First-principles data

Compound  Case  Theory  Remark  Initial-state ΔBE(O 1s) vs. the O mean in the defect-free film [eV]  Initial-state contribution to the O 1s binding energy shift, referenced to the same atom with no defect present [eV]
non-crystalline In–Ga–Zn oxide with [In]:[Ga]:[Zn] = 2:1:2  O atom (bonded to 2 Ga and 2 Zn; 2.47 Å from the defect) at interstitial H (charge +1; as a hydroxyl; nearest metals Ga at 2.3 Å, Zn at 2.5 Å, In at 2.5 Å, Ga at 2.6 Å and Zn at 2.9 Å)  r²SCAN  not checked against measurements; a learned potential made the glass; without the cell's charged background, about 0.2 eV higher per unit of positive charge; with the core hole its sign may differ  0.17  0.01
amorphous In<sub>2</sub>O<sub>3</sub>  O atom (bonded to 4 In; 3.52 Å from the defect) at interstitial H (charge +1; as a hydroxyl; nearest metals In at 2.7 Å, In at 2.7 Å, In at 2.8 Å, In at 3.1 Å and In at 3.3 Å)  r²SCAN  not checked against measurements; a learned potential made the glass; includes a lasting rearrangement of the glass; without the cell's charged background, about 0.2 eV higher per unit of positive charge; with the core hole its sign may differ  0.64  -0.07
amorphous In-Ga-Zn oxide (In:Ga:Zn = 1:1:2)  O atom (bonded to 1 In, 1 Ga and 1 Zn; 3.07 Å from the defect) at an O vacancy holding two H (charge +2; as one H on metal and a hydroxyl; the missing O was bonded to 3 In and 1 Zn; nearest metals Zn at 1.9 Å, In at 2.0 Å, In at 2.3 Å, In at 2.9 Å and Zn at 3.7 Å)  r²SCAN  not checked against measurements; a learned potential made the glass; without the cell's charged background, about 0.2 eV higher per unit of positive charge; with the core hole its sign may differ  -0.05  0.11
a-InGaZnO<sub>4</sub> at a low density of 4.75 g/cm³  O atom (bonded to 2 In and 1 Ga; 3.46 Å from the defect) at interstitial H (charge +1; as a hydroxyl; nearest metals In at 2.6 Å, In at 2.6 Å, In at 3.0 Å, Ga at 3.0 Å and Zn at 3.3 Å)  r²SCAN  not checked against measurements; a learned potential made the glass; without the cell's charged background, about 0.2 eV higher per unit of positive charge; with the core hole its sign may differ  -0.03  0.23
amorphous In-Ga oxide (In:Ga = 3:1)  O atom (bonded to 2 In and 1 Ga; 3.15 Å from the defect) at an O vacancy (charge 0; the missing O was bonded to 2 In and 1 Ga; nearest metals Ga at 1.6 Å, In at 2.0 Å, In at 2.2 Å, Ga at 3.0 Å and In at 3.5 Å)  r²SCAN  not checked against measurements; a learned potential made the glass; with the core hole its sign may differ  0.10  -0.11
non-crystalline In–Ga–Zn oxide with [In]:[Ga]:[Zn] = 5:1:3  O atom (neighbours Ga at 1.85 Å (which has 4 O), In at 2.06 Å (4 O), In at 2.14 Å (5 O); 2.52 Å from the defect) at an O vacancy (charge 0; the missing O was bonded to 4 In; nearest metals In at 1.8 Å, In at 2.2 Å, In at 2.3 Å, In at 2.5 Å and In at 3.7 Å)  r²SCAN  not checked against measurements; a learned potential made the glass; with the core hole its sign may differ  0.29  0.42
amorphous indium gallium oxide with an atomic In:Ga ratio of 2:1  O atom (bonded to 1 In and 2 Ga; to 2 In and 2 Ga without the defect; 3.09 Å from the defect) at interstitial H (charge +1; as a hydroxyl; nearest metals Ga at 2.5 Å, Ga at 2.6 Å, Ga at 2.6 Å, In at 2.8 Å and In at 2.9 Å)  r²SCAN  not checked against measurements; a learned potential made the glass; without the cell's charged background, about 0.2 eV higher per unit of positive charge; with the core hole its sign may differ  0.43  0.02
non-crystalline In–Ga–Zn oxide with [In]:[Ga]:[Zn] = 1:3:2  O atom (bonded to 1 In, 1 Ga and 2 Zn; to 1 Ga and 2 Zn without the defect; 3.69 Å from the defect) at an O vacancy holding one H (charge -1; as H on metal; the missing O was bonded to 2 Ga and 1 Zn; nearest metals Zn at 1.9 Å, Ga at 2.0 Å, Ga at 2.7 Å, Ga at 3.2 Å and In at 3.4 Å)  r²SCAN  not checked against measurements; a learned potential made the glass; metals trap two of the electrons, and in HSE06 such forms are almost never as stable as charge +1; without the cell's charged background, about 0.2 eV higher per unit of positive charge; with the core hole its sign may differ  -0.42  0.01
amorphous indium gallium oxide with an atomic In:Ga ratio of 1:1  O atom (bonded to 2 In and 1 Ga; 2.65 Å from the defect) at interstitial H (charge -1; as H on metal; nearest metals Ga at 1.8 Å, In at 2.0 Å, In at 2.7 Å, In at 3.1 Å and In at 3.4 Å)  r²SCAN  not checked against measurements; a learned potential made the glass; usually not the lowest form at this charge; includes a lasting rearrangement of the glass; without the cell's charged background, about 0.2 eV higher per unit of positive charge; with the core hole its sign may differ  0.04  0.15
non-crystalline In–Ga–Zn oxide with [In]:[Ga]:[Zn] = 10:1:1  O atom (bonded to 3 In and 1 Zn; 3.37 Å from the defect) at interstitial H (charge -1; as a hydroxyl; nearest metals In at 2.4 Å, In at 2.5 Å, In at 2.6 Å, In at 2.7 Å and In at 2.9 Å)  r²SCAN  not checked against measurements; a learned potential made the glass; the structure isn't a minimum in HSE06; it may ionize in a larger cell; metals trap two of the electrons, and in HSE06 such forms are almost never as stable as charge +1; includes a lasting rearrangement of the glass; without the cell's charged background, about 0.2 eV higher per unit of positive charge; with the core hole its sign may differ  -0.06  0.16
non-crystalline In–Ga–Zn oxide with [In]:[Ga]:[Zn] = 1:3:6  O atom (bonded to 1 In, 1 Ga and 2 Zn; 3.37 Å from the defect) at an O vacancy (charge 0; the missing O was bonded to 1 Ga and 3 Zn; nearest metals Zn at 1.5 Å, Ga at 1.5 Å, Zn at 2.0 Å, Zn at 2.3 Å and Zn at 3.4 Å)  r²SCAN  not checked against measurements; a learned potential made the glass; with the core hole its sign may differ  -0.04  0.02
amorphous indium zinc oxide with an atomic In:Zn ratio of 1:2  O atom (bonded to 3 In and 1 Zn; 3.10 Å from the defect) at an O vacancy (charge 0; the missing O was bonded to 4 In; nearest metals In at 1.7 Å, In at 1.8 Å, In at 2.5 Å, Zn at 2.9 Å and In at 2.9 Å)  r²SCAN  not checked against measurements; a learned potential made the glass; includes a lasting rearrangement of the glass; with the core hole its sign may differ  -0.17  -0.02
amorphous In-Ga-Zn oxide (In:Ga:Zn = 2:1:1)  O atom (bonded to 3 In; 3.28 Å from the defect) at an O vacancy (charge 0; the missing O was bonded to 3 In; nearest metals In at 1.7 Å, In at 1.9 Å, In at 2.3 Å, In at 3.1 Å and Ga at 3.3 Å)  r²SCAN  not checked against measurements; a learned potential made the glass; with the core hole its sign may differ  -0.88  0.02
non-crystalline In–Ga–Zn oxide with [In]:[Ga]:[Zn] = 2:3:1  O atom (bonded to 2 In and 2 Ga; to 2 In and 1 Ga without the defect; 3.32 Å from the defect) at an O vacancy holding one H (charge -1; as H on metal; the missing O was bonded to 2 In, 1 Ga and 1 Zn; nearest metals In at 1.5 Å, In at 1.8 Å, In at 2.6 Å, In at 2.8 Å and Ga at 3.4 Å)  r²SCAN  not checked against measurements; a learned potential made the glass; metals trap two of the electrons, and in HSE06 such forms are almost never as stable as charge +1; without the cell's charged background, about 0.2 eV higher per unit of positive charge; with the core hole its sign may differ  0.15  0.23
amorphous Ga<sub>2</sub>O<sub>3</sub>  O atom (bonded to 3 Ga; 3.10 Å from the defect) at an O vacancy (charge 0; the missing O was bonded to 3 Ga; nearest metals Ga at 1.5 Å, Ga at 1.7 Å, Ga at 2.2 Å, Ga at 3.3 Å and Ga at 3.5 Å)  r²SCAN  not checked against measurements; a learned potential made the glass; with the core hole its sign may differ  0.04  -0.07
non-crystalline In–Ga–Zn oxide with [In]:[Ga]:[Zn] = 2:1:3  O atom (bonded to 3 In and 2 Zn; 3.70 Å from the defect) at interstitial H (charge -1; as a hydroxyl; nearest metals Zn at 2.5 Å, Zn at 2.6 Å, In at 2.7 Å, In at 2.9 Å and Zn at 2.9 Å)  r²SCAN  not checked against measurements; a learned potential made the glass; it may ionize in a larger cell; metals trap two of the electrons, and in HSE06 such forms are almost never as stable as charge +1; without the cell's charged background, about 0.2 eV higher per unit of positive charge; with the core hole its sign may differ  0.49  0.12
non-crystalline In–Ga–Zn oxide with [In]:[Ga]:[Zn] = 1:2:1  O atom (bonded to 3 In and 1 Ga; 3.45 Å from the defect) at interstitial H (charge +1; as a hydroxyl; nearest metals Zn at 2.4 Å, Ga at 2.4 Å, In at 2.4 Å, Ga at 2.8 Å and In at 2.8 Å)  r²SCAN  not checked against measurements; a learned potential made the glass; without the cell's charged background, about 0.2 eV higher per unit of positive charge; with the core hole its sign may differ  0.96  0.20
non-crystalline In–Ga–Zn oxide with [In]:[Ga]:[Zn] = 4:2:3  O atom (bonded to 1 In, 2 Ga and 1 Zn; 2.91 Å from the defect) at interstitial H (charge +1; as a hydroxyl; nearest metals Ga at 2.4 Å, Zn at 2.5 Å, In at 2.5 Å, Zn at 2.7 Å and In at 2.7 Å)  r²SCAN  not checked against measurements; a learned potential made the glass; without the cell's charged background, about 0.2 eV higher per unit of positive charge; with the core hole its sign may differ  0.87  0.16
non-crystalline In–Ga–Zn oxide with [In]:[Ga]:[Zn] = 3:1:1  O atom (bonded to 1 Ga and 2 Zn; 3.68 Å from the defect) at interstitial H (charge -1; as H on metal; nearest metals Ga at 1.7 Å, In at 1.8 Å, Zn at 2.7 Å, In at 3.2 Å and In at 3.3 Å)  r²SCAN  not checked against measurements; a learned potential made the glass; usually not the lowest form at this charge; without the cell's charged background, about 0.2 eV higher per unit of positive charge; with the core hole its sign may differ  -0.20  0.02
non-crystalline In–Ga–Zn oxide with [In]:[Ga]:[Zn] = 1:4:1  O atom (bonded to 2 Ga and 1 Zn; 3.44 Å from the defect) at an O vacancy holding two H (charge 0; as two H on metals; the missing O was bonded to 3 Ga; nearest metals Ga at 1.8 Å, Ga at 2.0 Å, Ga at 2.4 Å, Ga at 2.8 Å and Zn at 3.2 Å)  r²SCAN  not checked against measurements; a learned potential made the glass; with the core hole its sign may differ  -0.42  -0.05
non-crystalline In–Ga–Zn oxide with [In]:[Ga]:[Zn] = 3:1:2  O atom (bonded to 2 In and 1 Zn; 3.48 Å from the defect) at an O vacancy (charge 0; the missing O was bonded to 1 In and 3 Zn; nearest metals In at 1.7 Å, Zn at 2.0 Å, Zn at 2.3 Å, Zn at 2.5 Å and Zn at 3.4 Å)  r²SCAN  not checked against measurements; a learned potential made the glass; it may ionize in a larger cell; with the core hole its sign may differ  0.11  0.00
amorphous indium gallium oxide with an atomic In:Ga ratio of 1:2  O atom (bonded to 1 In and 2 Ga; 3.26 Å from the defect) at interstitial H (charge +1; as a hydroxyl; nearest metals Ga at 2.5 Å, Ga at 2.6 Å, In at 2.7 Å, Ga at 2.7 Å and In at 2.9 Å)  r²SCAN  not checked against measurements; a learned potential made the glass; includes a lasting rearrangement of the glass; without the cell's charged background, about 0.2 eV higher per unit of positive charge; with the core hole its sign may differ  0.22  0.31
non-crystalline In–Ga–Zn oxide with [In]:[Ga]:[Zn] = 5:1:6  O atom (bonded to 2 In and 2 Zn; 2.43 Å from the defect) at an O vacancy (charge +2; the missing O was bonded to 2 In and 2 Zn; nearest metals In at 2.2 Å, Zn at 2.2 Å, Zn at 2.2 Å, In at 2.3 Å and Zn at 3.6 Å)  r²SCAN  not checked against measurements; a learned potential made the glass; includes a lasting rearrangement of the glass; without the cell's charged background, about 0.2 eV higher per unit of positive charge; with the core hole its sign may differ  0.40  0.52
amorphous gallium zinc oxide with an atomic Ga:Zn ratio of 1:2  O atom (bonded to 1 Ga and 3 Zn; 3.10 Å from the defect) at an O vacancy holding one H (charge +1; as H on metal; the missing O was bonded to 2 Ga and 1 Zn; nearest metals Ga at 1.7 Å, Zn at 2.9 Å, Ga at 3.0 Å, Zn at 3.4 Å and Zn at 3.4 Å)  r²SCAN  not checked against measurements; a learned potential made the glass; without the cell's charged background, about 0.2 eV higher per unit of positive charge; with the core hole its sign may differ  0.43  -0.24